Simulation summary

We ran r2SCAN on an O atom (bonded to 1 Ga and 2 Zn; to 1 In, 1 Ga and 2 Zn without the defect; 3.03 Å from the defect) at interstitial H (charge -1; as H on metal; nearest metals Zn at 1.7 Å, Zn at 1.7 Å, Ga at 2.2 Å, In at 2.8 Å and In at 3.0 Å) in InGaZnO4 with an amorphous structure (remark: such values missed their lab check; a learned potential made the glass; usually not the lowest form at this charge; the sign means little, as η is near 1) and found that its C_Q (e²qQ/h) of ¹⁷O is 3.35 MHz and its EFG asymmetry parameter η is 0.93.